Computed values

crystal	system	theory	remark	result
monolayer α-In₂Se₃-type Al₂SeTe₂ whose planes run Se, Al, Te, Al, Te from the bottom	polar form = the one with the fourfold metal at the bottom, this one polar too but AbBaC-stacked, on a lattice relaxed for itself	PBEsol	not checked against measurements; rough, as the gap is nearly or fully closed; the gap closes away from the polar form, so it's sensitive to the k-mesh	relative energy with respect to the polar structure -6.16 meV per 5-atom cell
bilayer of α-In2Se3-type In2S3 (fourfold side down) on α-In2Se3-type In2S3 (fourfold side up) midway between AcBbA BcCaB and AcBbA CaAbC stacking	biaxially strained by -2%, stacking written from the bottom layer up, anion sites capitalized	LDA	not checked against measurements; a layer's own planes slip at some shifts, so it may keep its form only by symmetry	energy difference from the AcBbA BcCaB-stacked bilayer 17.33 meV per unit cell; interlayer separation measured between the facing planes of atoms 3.005 Å
scission of Si₃H₈* into SiH₃SiH₂* and SiH₃* on Si-terminated WSi₂ (112) in its tetragonal form, precovered with 4.8 CH₃ per nm²	surface cell area 1.24 nm²	r2SCAN+rVV10//rev-vdW-DF2	the same calculation in rev-vdW-DF2 missed its lab check on clean surfaces' barriers; the barrier may be too high, as the path starts above the reactants' lowest state; the layer rearranges into a higher form than its reference, and a lower one may exist; DFT didn't follow the whole path	E_TS − E_IS, with the adsorbed reactant as initial state 1.80 eV; apparent activation energy relative to the gas-phase reactant 1.42 eV; ΔE_a,app (covered − clean), with gas-phase reference states 1.50 eV
rutile SnO₂	Hg_Sn center, charge -1, spin 1/2, about C2h symmetry, nucleus: Hg with 6 O at 2.14 to 2.31 Å, part of the defect and with the most spin	HSE06	-	Voronoi spin population of the atom 0.282 electrons; s-orbital spin population in the atom's PAW sphere -0.025 electrons; local p-channel spin population (PAW-sphere projection) -0.018 electrons; d contribution to the site's PAW-sphere spin magnetisation 0.308 electrons